r2SCAN+rVV10 gives HfS5TeTiZr (P1, #1) (remark: doubtful: it includes the strain energy of another functional's geometry) an enthalpy of mixing ΔH_mix from the P312 end members HfZrTiS6 and HfZrTiTe6 of 12.07 meV/atom.